| Compound | System | Theory | Remark | Result |
|---|---|---|---|---|
| H-terminated Ge(111) (one H per surface Ge atom) | etch step (*Ge)GeH3 + *Ge-H → *Ge + *Ge + GeH4(g) (GeH4 leaving, with a neighbour's H; once the site has reacted with 2 H2), supercell cross-section 1.25 nm² | HSE06-D3(BJ)//r2SCAN+rVV10 | not checked against measurements; may include the relief of strain in an etched pit | energy change to the adsorbed products prior to desorption 0.95 eV |
| dissociation of adsorbed Al(hfac)(CH3) into adsorbed Al(CH3) and adsorbed hfac on Rh(100) | hfac: hexafluoroacetylacetonate | optB88-vdW//rev-vdW-DF2 | this method puts whole depositions too far uphill | reaction energy with each species adsorbed separately 0.70 eV |
| LaAlO3 (amorphous) | reaction Al-O + H2 → Al-H + H-O of one molecule with one Al-O bond, single site picked for low TS energy, d(Al–O) = 1.78 Å, attacked Al coordination 4 O, leaving O coordination 3 Al + 1 La, angles to the bond at that O = 91°, 92°, 175° | r2SCAN+rVV10 | this method missed its lab check on reaction energies; a learned potential made the glass; other bonds change too; the search is unsure in glasses with a metal; the attacked bond doesn't fully break | energy of reaction from the separated gas molecule and glass, negative when energetically favored 0.49 eV |
| reaction MoH2(cyclo[CCHCHCHCH])(Cp)* → MoH2(Cp)* + cyclo[CCHCHCHCH]* on Si-terminated hexagonal MoSi2(10-11) | - | r2SCAN+rVV10//rev-vdW-DF2 | this method puts whole depositions too far uphill | reaction energy with each species adsorbed separately -0.82 eV |